First-principles data

Formula & Symmetry & Method & Theoretical energy gap [eV] \\
\hline
TlAlO₃ & Pnma & HSE06 & 2.21 \\